Calculated properties

Calculations on Ca4PbSnTe6 [C2/m] with DFT (PBEsol) yield an average electronic part of the relative permittivity of 11.31 and a static refractive index n(0) averaged over directions of 3.363.